First-principles data

Nb4Ni4Si7 (I4/mmm) by DFT (r2SCAN) → density 6.80 g/cm³, E<sub>compound</sub> − E<sub>competing</sub> phases -9 meV/atom, cohesive energy 5.79 eV/atom, Fermi-level density of states 0.43 per eV per atom
Ge<sub>2</sub>Te<sub>3</sub> (R-3m) by rev-vdW-DF2 → density 6.44 g/cm³, E<sub>compound</sub> − E<sub>competing</sub> phases 49 meV/atom, Fermi-level density of states 0.60 per eV per atom
Pt<sub>2</sub>RbSe<sub>3</sub> (R-3m) by DFT (r2SCAN) → density 7.26 g/cm³, E<sub>compound</sub> − E<sub>competing</sub> phases -49 meV/atom, cohesive energy 4.05 eV/atom
AgZr<sub>2</sub>Mg (P4mm) by DFT (r2SCAN) → density 6.15 g/cm³, E<sub>compound</sub> − E<sub>competing</sub> phases 8 meV/atom, cohesive energy 4.09 eV/atom, Fermi-level density of states 0.54 per eV per atom
TlKCl<sub>4</sub> (I4<sub>1</sub>/a) by r²SCAN+rVV10 → density 3.62 g/cm³, E<sub>compound</sub> − E<sub>competing</sub> phases -4 meV/atom, cohesive energy 2.84 eV/atom
MgAg<sub>2</sub>SiTe<sub>4</sub> (I-4) by r²SCAN+rVV10 → density 5.26 g/cm³, E<sub>compound</sub> − E<sub>competing</sub> phases 18 meV/atom, cohesive energy 3.18 eV/atom
InBi<sub>3</sub>S<sub>6</sub> (R3m) by r²SCAN+rVV10 → density 6.16 g/cm³, E<sub>compound</sub> − E<sub>competing</sub> phases 42 meV/atom, cohesive energy 3.35 eV/atom
BaGe<sub>2</sub>O<sub>5</sub> (Cmce) by r²SCAN+rVV10 → density 6.22 g/cm³, E<sub>compound</sub> − E<sub>competing</sub> phases -2 meV/atom, cohesive energy 5.39 eV/atom
β-Hf<sub>2</sub>O<sub>9</sub>P<sub>2</sub> by DFT (r2SCAN) → density 5.50 g/cm³, E<sub>compound</sub> − E<sub>competing</sub> phases 5 meV/atom, cohesive energy 6.58 eV/atom
ScCu4Si2 (P42/mnm) by DFT (r2SCAN) → density 6.23 g/cm³, E<sub>compound</sub> − E<sub>competing</sub> phases 13 meV/atom, cohesive energy 4.50 eV/atom, Fermi-level density of states 0.35 per eV per atom
ReTm<sub>3</sub> (Pnma) by DFT (r2SCAN) → density 11.42 g/cm³, Fermi-level density of states 0.782 per eV per atom
MgTe (F-43m) by r²SCAN+rVV10 → density 3.77 g/cm³, E<sub>compound</sub> − E<sub>competing</sub> phases -494 meV/atom, cohesive energy 3.18 eV/atom [experiment: MgTe (phase not stated): cohesive energy 2.86 eV per atom (heats of formation); MgTe (wurtzite, P63mc): density 3.85 g/cm³]
Sc2ZrAg (Fm-3m) by DFT (r2SCAN) → density 5.55 g/cm³, E<sub>compound</sub> − E<sub>competing</sub> phases 205 meV/atom, Fermi-level density of states 0.52 per eV per atom
2H-NbLiS<sub>2</sub> by r²SCAN+rVV10 → density 4.34 g/cm³, E<sub>compound</sub> − E<sub>competing</sub> phases -66 meV/atom, cohesive energy 5.16 eV/atom
ZnCa<sub>2</sub> (I4/mmm) by vdW-DF3-opt2 → density 2.77 g/cm³, E<sub>compound</sub> − E<sub>competing</sub> phases -8 meV/atom, Fermi-level density of states 0.86 per eV per atom
kyanite (Al2SiO5) (P-1) by r²SCAN+rVV10 → density 3.69 g/cm³, E<sub>compound</sub> − E<sub>competing</sub> phases -12 meV/atom, cohesive energy 6.58 eV/atom [experiment: density 3.6 g/cm³ (kyanite, specific gravity)]
ordered Mg<sub>0.5</sub>Hg<sub>0.5</sub>Se (I-42d) by r²SCAN+rVV10 → density 5.80 g/cm³, E<sub>compound</sub> − E<sub>competing</sub> phases 36 meV/atom, cohesive energy 2.82 eV/atom
ordered PbZr<sub>0.4</sub>Ti<sub>0.6</sub>O<sub>3</sub> (Pmm2) by DFT (r2SCAN) → density 7.76 g/cm³, E<sub>compound</sub> − E<sub>competing</sub> phases 27 meV/atom, cohesive energy 5.88 eV/atom
beta-Ta (P4<sub>2</sub>/mnm) by DFT (r2SCAN) → density 16.30 g/cm³, E<sub>compound</sub> − E<sub>competing</sub> phases -10 meV/atom, cohesive energy 7.97 eV/atom, Fermi-level density of states 0.69 per eV per atom [experiment: density 16.326 g/cm³ (β); Ta (Im-3m): cohesive energy 185 kcal/mol, or 8.02 eV per atom (298 K)]
Gd<sub>2</sub>EuTe<sub>4</sub> (Pnma) by DFT (r2SCAN) → density 6.67 g/cm³, E<sub>compound</sub> − E<sub>competing</sub> phases 13 meV/atom, cohesive energy 4.49 eV/atom
HfZr5Zn4 (P4mm) by DFT (r2SCAN) → density 7.65 g/cm³, E<sub>compound</sub> − E<sub>competing</sub> phases 13 meV/atom, cohesive energy 4.32 eV/atom, Fermi-level density of states 0.57 per eV per atom
PdBaGe<sub>2</sub> (Cmcm) by r²SCAN+rVV10 → density 6.96 g/cm³, E<sub>compound</sub> − E<sub>competing</sub> phases 30 meV/atom, cohesive energy 4.36 eV/atom, Fermi-level density of states 0.57 per eV per atom
Ti<sub>2</sub>Hf<sub>2</sub>C<sub>3</sub> (C2/m) by DFT (r2SCAN) → density 8.91 g/cm³, E<sub>compound</sub> − E<sub>competing</sub> phases 13 meV/atom, cohesive energy 7.40 eV/atom, Fermi-level density of states 0.34 per eV per atom
SnS2 (R-3m) by r²SCAN+rVV10 → density 4.38 g/cm³, E<sub>compound</sub> − E<sub>competing</sub> phases -86 meV/atom, cohesive energy 3.73 eV/atom [experiment: SnS2 (P-3m1): density 4.5 g/cm³ (288 to 298 K), cohesive energy 3.49 eV per atom (heats of formation)]
Zn3Mn9O16 (P-4m2) by r²SCAN+rVV10 → density 5.23 g/cm³, E<sub>compound</sub> − E<sub>competing</sub> phases 1 meV/atom, cohesive energy 4.98 eV/atom
hexagonal WSi<sub>2</sub> (P6<sub>2</sub>22) by DFT (r2SCAN) → density 9.96 g/cm³, E<sub>compound</sub> − E<sub>competing</sub> phases 72 meV/atom, cohesive energy 6.01 eV/atom [experiment: density 10.12 g/cm³ (CrSi2 type (C40), X-ray density)]
Al<sub>2</sub>Zn (P-3m1) by DFT (r2SCAN) → density 4.26 g/cm³, E<sub>compound</sub> − E<sub>competing</sub> phases 26 meV/atom, cohesive energy 2.86 eV/atom, Fermi-level density of states 0.33 per eV per atom
ScBiTe<sub>3</sub> (R3m) by r²SCAN+rVV10 → density 6.55 g/cm³, E<sub>compound</sub> − E<sub>competing</sub> phases 23 meV/atom, cohesive energy 3.69 eV/atom
VMgNaO<sub>4</sub> (Cmcm) by r²SCAN+U → density 3.24 g/cm³, E<sub>compound</sub> − E<sub>competing</sub> phases 7 meV/atom
Ir<sub>2</sub>La<sub>5</sub>O<sub>12</sub> (C2/m) by DFT (r2SCAN) → density 7.20 g/cm³, E<sub>compound</sub> − E<sub>competing</sub> phases -24 meV/atom, cohesive energy 6.39 eV/atom
TaCu<sub>2</sub>GdSr<sub>2</sub>O<sub>8</sub> (I4/mcm) by r²SCAN+U → density 7.32 g/cm³, E<sub>compound</sub> − E<sub>competing</sub> phases 8 meV/atom
BaRhCd (Pnma) by DFT (r2SCAN) → density 7.73 g/cm³, E<sub>compound</sub> − E<sub>competing</sub> phases 46 meV/atom, cohesive energy 3.13 eV/atom, Fermi-level density of states 0.46 per eV per atom